First-principles data

HCN on α-cristobalite SiO2(101) with 4.9 single silanols per nm², undissociated, 0.61 molecules/nm² | r2SCAN+rVV10 (remark: this method missed its lab check) | ΔE_ads (negative means binding) -0.59 eV
a shorted capacitor of tetragonal (P4mm) BaTiO3 (001) between Pd(001) electrodes, 16 cation planes thick, ending in TiO2 below and BaO above, fcc Pd strained to fit the film, abrupt single-domain model, polarized toward the top interface | LDA on r2SCAN+rVV10 geometries (remark: not checked against measurements) | out-of-plane internal field E_int in the film (positive if parallel to the polarization) 0.4 MV/cm
freestanding (001)-oriented tetragonal HfO2 (P42/nmc) thin film with a thickness of 6 cation layers, indexed with a = 3.6 Å, b = 3.6 Å, c = 5.2 Å, coverage of 3 H2O per 25 Å² on each surface | HSE06 on r2SCAN+rVV10 geometries (remark: the same calculation in r2SCAN+rVV10 missed its lab check; the film left that phase as it relaxed, and what it became depends on the search) | ΔE per adsorbed H2O with respect to the clean film (negative when adsorption is favored) -1.059 eV
water-induced Si–Sn bond scission in aqueous Si(OH)3-SnH3 (a molecular model of SiGeSn), microsolvated by 3 additional waters, in pure water, associative channel, not the lowest located | r2SCAN-D4/SMD//B3LYP-D4 (remark: this method missed its lab check) | activation free energy at 25 °C (largest rise from the reactants or any earlier minimum) 54.3 kJ mol⁻¹